Computed values

r²SCAN gives orthorhombic NbMo (space group Cmmm, #65) (+1.5% biaxial strain in the (100) plane) a density of states N(E) averaged over approximately E_F ± 0.2 eV of 0.656 states/eV per atom, an average band velocity magnitude at E_F of 7.305 10⁵ m/s, an energy difference ΔE with respect to the unstrained lattice of 9.386 meV atom⁻¹ and an average in-plane normal stress (+ tensile, − compressive) of 5.992 GPa.
GGA-PBE gives orthorhombic Ta₂Mo₃Co₃ (space group Amm2, #38) a density of states N(E) averaged over approximately E_F ± 0.2 eV of 1.271 states/eV per atom.
rSCAN predicts that orthorhombic LiLaVAs₂ (space group Pmmm, #47) (+3.6% biaxial strain in the (100) plane, other dimensions held) has a density of states N(E) averaged over approximately E_F ± 0.2 eV of 0.563 states/eV per atom, a spin polarisation near the Fermi level of 19.50 % and a largest local spin magnetic moment μ_spin of 2.318 μ_B.
AM05 gives AgZr2 (space group Cmmm) a density of states N(E) averaged over approximately E_F ± 0.2 eV of 1.512 states/eV per atom.